Within r²SCAN with spin–orbit coupling, K₂SrOsO₆ (potassium strontium osmium oxide) (I4/m) is found to have an energy separation of the spin-split valence bands of 0.00 meV, a valence-band spin-splitting coefficient α of 0.00 eV Å, a spin-orbit-induced spin splitting in the conduction band of 0.00 meV and a conduction band spin splitting parameter α_c of 0.00 eV Å.
Within r²SCAN with spin–orbit coupling, Ba₆N₃ClF₂ (P3̄m1) is found to have an energy separation of the spin-split valence bands of 0.00 meV, a valence-band spin-splitting coefficient α of 0.00 eV Å, a spin-orbit-induced spin splitting in the conduction band of 0.00 meV and a conduction band spin splitting parameter α_c of 0.00 eV Å.
PbCdF₆ (lead cadmium fluoride) (P3̄1c) was studied in r²SCAN with spin–orbit coupling, where its energy separation of the spin-split valence bands equals 0.00 meV, its valence-band spin-splitting coefficient α equals 0.00 eV Å, its spin-orbit-induced spin splitting in the conduction band equals 0.00 meV and its conduction band spin splitting parameter α_c equals 0.00 eV Å.
KTlPb2Cl6 (R3) was studied in r²SCAN with spin–orbit coupling, where its energy separation of the spin-split valence bands equals 22 meV, its valence-band spin-splitting coefficient α equals 0.33 eV Å, its spin-orbit-induced spin splitting in the conduction band equals 320 meV and its conduction band spin splitting parameter α_c equals 1.5 eV Å.
Within r²SCAN with spin–orbit coupling, La3BiO7 (Cmcm) is found to have an energy separation of the spin-split valence bands of 0.00 meV, a valence-band spin-splitting coefficient α of 0.00 eV Å, a spin-orbit-induced spin splitting in the conduction band of 0.00 meV and a conduction band spin splitting parameter α_c of 0.00 eV Å.
Ag₂CdGeS₄ (I4̄2m) was studied in r²SCAN with spin–orbit coupling, where its energy separation of the spin-split valence bands equals 1 meV, its valence-band spin-splitting coefficient α equals 0.08 eV Å, its spin-orbit-induced spin splitting in the conduction band equals 0.00 meV and its conduction band spin splitting parameter α_c equals 0.10 eV Å.
Within r²SCAN with spin–orbit coupling, Na₃AgBr₄ (sodium silver bromide) (Pm3̄m) is found to have an energy separation of the spin-split valence bands of 0.00 meV, a valence-band spin-splitting coefficient α of 0.00 eV Å, a spin-orbit-induced spin splitting in the conduction band of 0.00 meV and a conduction band spin splitting parameter α_c of 0.00 eV Å.
Fr2CaI2Cl2 (I4/mmm) was studied in r²SCAN with spin–orbit coupling, where its energy separation of the spin-split valence bands equals 0.00 meV, its valence-band spin-splitting coefficient α equals 0.00 eV Å, its spin-orbit-induced spin splitting in the conduction band equals 0.00 meV and its conduction band spin splitting parameter α_c equals 0.00 eV Å.
RbCu(SO₄)₂ (P1̄) was studied in r²SCAN with spin–orbit coupling, where its energy separation of the spin-split valence bands equals 0.00 meV, its valence-band spin-splitting coefficient α equals 0.00 eV Å, its spin-orbit-induced spin splitting in the conduction band equals 0.00 meV and its conduction band spin splitting parameter α_c equals 0.00 eV Å.
CsVN2 (Fd-3m) was studied in r²SCAN with spin–orbit coupling, where its energy separation of the spin-split valence bands equals 0.00 meV, its valence-band spin-splitting coefficient α equals 0.00 eV Å, its spin-orbit-induced spin splitting in the conduction band equals 0.00 meV and its conduction band spin splitting parameter α_c equals 0.00 eV Å.
CsAgAu₂Se₂ (cesium silver gold selenide) (C2/m) was studied in r²SCAN with spin–orbit coupling, where its energy separation of the spin-split valence bands equals 0.00 meV, its valence-band spin-splitting coefficient α equals 0.00 eV Å, its spin-orbit-induced spin splitting in the conduction band equals 0.00 meV and its conduction band spin splitting parameter α_c equals 0.00 eV Å.
Within r²SCAN with spin–orbit coupling, TlF (thallium fluoride) (Pbcm) is found to have an energy separation of the spin-split valence bands of 0.00 meV, a valence-band spin-splitting coefficient α of 0.00 eV Å, a spin-orbit-induced spin splitting in the conduction band of 0.00 meV and a conduction band spin splitting parameter α_c of 0.00 eV Å.
Within r²SCAN with spin–orbit coupling, Cs₂TiI₄F₂ (C2/m) is found to have an energy separation of the spin-split valence bands of 0.00 meV, a valence-band spin-splitting coefficient α of 0.00 eV Å, a spin-orbit-induced spin splitting in the conduction band of 0.00 meV and a conduction band spin splitting parameter α_c of 0.00 eV Å.
Na2LaBiS4 (P2/m) was studied in r²SCAN with spin–orbit coupling, where its energy separation of the spin-split valence bands equals 0.00 meV, its valence-band spin-splitting coefficient α equals 0.00 eV Å, its spin-orbit-induced spin splitting in the conduction band equals 0.00 meV and its conduction band spin splitting parameter α_c equals 0.00 eV Å.
Within r²SCAN with spin–orbit coupling, TlIn₅S₆ (thallium indium sulfide) (P2₁/m) is found to have an energy separation of the spin-split valence bands of 0.00 meV, a valence-band spin-splitting coefficient α of 0.00 eV Å, a spin-orbit-induced spin splitting in the conduction band of 0.00 meV and a conduction band spin splitting parameter α_c of 0.00 eV Å.
Within r²SCAN with spin–orbit coupling, SrLaGaO₄ (strontium lanthanum gallium oxide) (I4mm) is found to have an energy separation of the spin-split valence bands of 49 meV and a spin-orbit-induced spin splitting in the conduction band of 0.00 meV.
Within r²SCAN with spin–orbit coupling, Tl₃SeBr (C2/m) is found to have an energy separation of the spin-split valence bands of 0.00 meV, a valence-band spin-splitting coefficient α of 0.00 eV Å, a spin-orbit-induced spin splitting in the conduction band of 0.00 meV and a conduction band spin splitting parameter α_c of 0.00 eV Å.
Within r²SCAN with spin–orbit coupling, As2TeSe2 (R3m) is found to have an energy separation of the spin-split valence bands of 20 meV, a spin-orbit-induced spin splitting in the conduction band of 59 meV and a conduction band spin splitting parameter α_c of 1.8 eV Å.
K₆Br₃Cl₂F (C2/m) was studied in r²SCAN with spin–orbit coupling, where its energy separation of the spin-split valence bands equals 0.00 meV, its valence-band spin-splitting coefficient α equals 0.00 eV Å, its spin-orbit-induced spin splitting in the conduction band equals 0.00 meV and its conduction band spin splitting parameter α_c equals 0.00 eV Å.
(N₂H₆)₂(N₂H₅)₂(P₆O₁₈) (P1̄) was studied in r²SCAN with spin–orbit coupling, where its energy separation of the spin-split valence bands equals 0.00 meV, its valence-band spin-splitting coefficient α equals 0.00 eV Å, its spin-orbit-induced spin splitting in the conduction band equals 0.00 meV and its conduction band spin splitting parameter α_c equals 0.00 eV Å.
Ba₃Sc₂(PO₄)₄ (P2₁/c) was studied in r²SCAN with spin–orbit coupling, where its energy separation of the spin-split valence bands equals 0.00 meV, its valence-band spin-splitting coefficient α equals 0.00 eV Å, its spin-orbit-induced spin splitting in the conduction band equals 0.00 meV and its conduction band spin splitting parameter α_c equals 0.00 eV Å.
Within r²SCAN with spin–orbit coupling, NH4CdCl3-type RbSnI₃ is found to have an energy separation of the spin-split valence bands of 0.00 meV, a valence-band spin-splitting coefficient α of 0.00 eV Å, a spin-orbit-induced spin splitting in the conduction band of 0.00 meV and a conduction band spin splitting parameter α_c of 0.00 eV Å.
Within r²SCAN with spin–orbit coupling, Rb₂AgNbSe₄ (rubidium silver niobium selenide) (Fddd) is found to have an energy separation of the spin-split valence bands of 0.00 meV, a valence-band spin-splitting coefficient α of 0.00 eV Å, a spin-orbit-induced spin splitting in the conduction band of 0.00 meV and a conduction band spin splitting parameter α_c of 0.00 eV Å.
Tl₅LaS₄ (thallium lanthanum sulfide) (C2/m) was studied in r²SCAN with spin–orbit coupling, where its energy separation of the spin-split valence bands equals 0.00 meV, its valence-band spin-splitting coefficient α equals 0.00 eV Å, its spin-orbit-induced spin splitting in the conduction band equals 0.00 meV and its conduction band spin splitting parameter α_c equals 0.00 eV Å.